{"formula": "B11 AgTi", "sg": "P4/nmm", "xc": "DFT (LDA)", "N(E) within ~0.4 eV of E_F [states/eV per atom]": 0.609}
{"formula": "AlNiCoZrLu", "sg": "Pmm2", "xc": "DFT (PBEsol)", "N(E) within ~0.4 eV of E_F [states/eV per atom]": 0.888}
{"formula": "ordered Ba0.75Sr0.25O", "sg": "Amm2", "xc": "MACE-MPA-0 (machine-learned potential)", "volume per atom [Å^3/atom]": 27.3}
{"formula": "CuCo", "sg": "R-3m", "case": "(10-11) face, 8.5 Å thick film", "xc": "DFT (PBEsol)", "N(E) within ~0.2 eV of E_F [states/eV per atom]": 0.737, "degree of spin polarisation around E_F [%]": -53.11, "largest local magnetic moment (spin contribution) [μB]": 1.694}